1. GaAl3N3As (Cm, No. 8): r²SCAN shortest distance from N to its first shell of neighbours 1.891 Å, longest distance from N to its first shell of neighbours 2.132 Å
2. InGa3As3N (Pm, No. 6): r²SCAN shortest distance from N to its first shell of neighbours 1.968 Å, longest distance from N to its first shell of neighbours 1.968 Å